Computed values

the reaction Sc(Me-amd)Cp2* + H* → ScCp2* + HMe-amd* on Al/Sc-terminated Al3Sc(111) precovered with 6.9 H per nm², 2.03 nm² cell, HMe-amd: N,N'-dimethylacetamidine, Me-amd: N,N'-dimethylacetamidinate by r²SCAN+rVV10//rev-vdW-DF2 (remark: the same calculation in rev-vdW-DF2 missed its lab check on clean surfaces' barriers; the layer rearranges into a higher form than its reference, and a lower one may exist; the search may have missed a lower arrangement of the layer; only an estimate, as no saddle converged; the clean surface's cell may differ in width; the clean surface's value is doubtful) → coverage-induced shift of the transition-state energy from its clean-surface value, both relative to the gas phase 0.44 eV
fluorinated anatase TiO2(101), with 10.3 F per nm², reaction Ti(Me2amd)2* + 2 F* → Ti vacancy + TiF2(Me2amd)2(g) (Me2amd = N,N'-dimethylacetamidinate) at a top Ti atom (originally bonded to 4 O and 2 F), 1.16 nm² cell by r²SCAN+rVV10 (remark: not checked against measurements; a state may be metastable) → E_des of the etch product 3.75 eV